Calculated properties

Task: estimate the B3LYP-D4/C-PCM result for the second intermediate in the aqueous cleavage of the Si-Si bond of SiH(OSiH3)2-SiH3 (a cluster model of silicon's native oxide) by water (helped by NH3) (3 further explicit waters, etchant at 1 mol/L, associative path; at this point: with the bond broken and a new group on the center).
Answer: Si–Si distance to the leaving group 4.171 Å